At the harmonic transition-state theory on RPBE//rev-vdW-DF2 level, the reaction Mo(PhEt)2* → Mo(cyclo[C(CHCH3)CHCHCHCHCH])(PhEt)* + H* on Mo(321) precovered with 5.4 CO per nm² (1.67 nm² cell, PhEt: ethylbenzene) (remark: the barrier may be too low, as DFT didn't follow the whole path; may be too fast, as any rise to the separated fragments isn't counted) shows a log10 of the reactive sticking coefficient at 300 °C, neglecting site blocking by the layer of -6.6.
According to harmonic transition-state theory on rev-vdW-DF2, the elementary step *CH₃CH(CH₃)OH → *CH₃CH(CH₃)O + *H on Rh(111) in the presence of 1.9 adsorbed MeCp per nm² (simulation cell of 1.57 nm² in the surface plane) (remark: this method missed its lab check on clean surfaces' barriers; any barrier to entering the layer is left out; may be too fast, as any rise to the separated fragments isn't counted) has a log10 of the reactive sticking coefficient at 300 °C, neglecting site blocking by the layer of -1.8.
At the harmonic transition-state theory on r2SCAN+rVV10//rev-vdW-DF2 level, the reaction Ir(EtCp)(chd)* → Ir(chd)* + (EtCp)* on Ir(111) precovered with 5.6 CO per nm² (1.61 nm² cell, chd: 1,3-cyclohexadiene) (remark: the same calculation in rev-vdW-DF2 missed its lab check on clean surfaces' barriers; any barrier to entering the layer is left out; DFT didn't follow the whole path; the saddle is mainly another motion than the bond's breaking; may be too fast, as any rise to the separated fragments isn't counted) shows a log10 of the reactive sticking coefficient at 300 °C, neglecting site blocking by the layer of 0.0.
According to harmonic transition-state theory on rev-vdW-DF2, SiH₄(a) → SiH₃(a) + H(a) on Si-terminated CoSi₂(111) predosed to a coverage of 9.9 Cl atoms/nm² (simulation cell of 1.12 nm² in the surface plane) (remark: this method missed its lab check on clean surfaces' barriers; the layer has a lower arrangement that the search missed; the surface itself rearranges; the layer rearranges into a higher form than its reference, and a lower one may exist; may include a further rebuilding of the surface) has a log10 of the reactive sticking coefficient at 300 °C, neglecting site blocking by the layer of -13.5.
At the harmonic transition-state theory on rev-vdW-DF2 level, the elementary step CH₃CH₂I* → C₂H₅* + I* on O-covered Ru(0001) with 9.8 preadsorbed O atoms per nm² (simulation cell of 1.02 nm² in the surface plane) (remark: this method missed its lab check on clean surfaces' barriers; a structure isn't fully relaxed; any barrier to entering the layer is left out) shows a log10 of the reactive sticking coefficient at 300 °C, neglecting site blocking by the layer of 0.0.
At the harmonic transition-state theory on r2SCAN+rVV10//rev-vdW-DF2 level, the reaction Ni(Me-amd)2* → Ni(CH3NC(CH3)NCH2)(Me-amd)* + H* on Al/Ni-terminated NiAl(110) precovered with 2.4 Me-amd per nm² (1.64 nm² cell, Me-amd: N,N'-dimethylacetamidinate) (remark: the same calculation in rev-vdW-DF2 missed its lab check on clean surfaces' barriers; any barrier to entering the layer is left out; may be too fast, as any rise to the separated fragments isn't counted) shows a log10 of the reactive sticking coefficient at 300 °C, neglecting site blocking by the layer of -2.1.
According to harmonic transition-state theory on RPBE//rev-vdW-DF2, the elementary step SiCl₄* → SiCl₃* + Cl* on Si-terminated WSi₂(112) (tetragonal phase) at an initial Cl* coverage of 8.0 nm⁻² (simulation cell of 1.24 nm² in the surface plane) (remark: the layer has a lower arrangement that the search missed; the barrier may be too high, as the path starts above the reactants' lowest state; the surface itself rearranges; the layer rearranges into a higher form than its reference, and a lower one may exist; may include a further rebuilding of the surface; may be too fast, as any rise to the separated fragments isn't counted) has a log10 of the reactive sticking coefficient at 300 °C, neglecting site blocking by the layer of -46.0.
According to harmonic transition-state theory on RPBE//rev-vdW-DF2, the reaction Sc(MeCp)3* → Sc(cyclo[C(CH2)CHCHCHCH])(MeCp)2* + H* on Al/Sc-terminated Al3Sc(111) precovered with 2.5 CH3CH(CH2)CH3 per nm² (simulation cell of 2.03 nm² in the surface plane) (remark: the surface itself rearranges; the layer rearranges into a higher form than its reference, and a lower one may exist; any barrier to entering the layer is left out; may be too fast, as any rise to the separated fragments isn't counted) has a log10 of the reactive sticking coefficient at 300 °C, neglecting site blocking by the layer of -27.7.
According to harmonic transition-state theory on rev-vdW-DF2, RuCl₂(CO)₃* → RuCl(CO)₃* + Cl* on Al-terminated RuAl(100) with 14.9 Al/nm² preadsorbed (simulation cell of 1.07 nm² in the surface plane) (remark: this method missed its lab check on clean surfaces' barriers; the layer is metastable; a lower path, on which other bonds change too, may exist; may be too fast, as any rise to the separated fragments isn't counted) has a log10 γ at 300 °C, γ = reaction probability per gas-surface collision of 0.0.
According to harmonic transition-state theory on optB88-vdW//rev-vdW-DF2, NH₃* dissociation to NH₂* and H* on the Al/Co-terminated CoAl(110) surface at a preadsorbed AlCl coverage of 6.6 nm⁻² (simulation cell of 0.91 nm² in the surface plane) (remark: the same calculation in rev-vdW-DF2 missed its lab check on clean surfaces' barriers; any barrier to entering the layer is left out) has a log10 of the reactive sticking coefficient at 300 °C, neglecting site blocking by the layer of -5.0.
At the harmonic transition-state theory on r2SCAN+rVV10//rev-vdW-DF2 level, TaF₅(a) → TaF₄(a) + F(a) on Al-terminated Al₃Ta(110) predosed to a coverage of 17.9 Ta atoms/nm² (simulation cell of 1.4 nm² in the surface plane) (remark: the same calculation in rev-vdW-DF2 missed its lab check on clean surfaces' barriers; may be too fast, as any rise to the separated fragments isn't counted) shows a log10 γ at 300 °C, γ = reaction probability per gas-surface collision of 0.0.